| compound | system | functional | remark | result |
|---|---|---|---|---|
| bare (110) face of InP | surface P atom (bonded to 3 In, and to F of the adsorbate; 0.4 Å below the adsorbate-free surface's top heavy atom) beside reacted F2 (split into F (on P) and F (on In)), at a coverage of 0.68/nm² | HSE06 ΔSCF on r²SCAN+rVV10 geometries | its lab check passed, but had no case like this; other products may be lower | core-level P 2p3/2 binding energy (from the vacuum level of the adsorbate-free surface, calibrated to one measured line) 135.35 eV; core-level P 2p3/2 binding-energy shift (relative to the substrate's own line) 2.01 eV |
| Ru(0001), with a quarter layer of O in hcp hollows (2×2) | P atom (in ClP; bonded to Cl, and to O and 2 Ru of the surface) of reacted PCl3 (split into ClP (on O and Ru) and 2 × Cl (on Ru)), coverage 0.99 per nm² | RPBE ΔSCF on r²SCAN+rVV10 geometries | its lab check passed, but had no case like this; other products may be lower | core-level P 2p3/2 binding energy (from the Fermi level, calibrated to one measured line) 130.43 eV |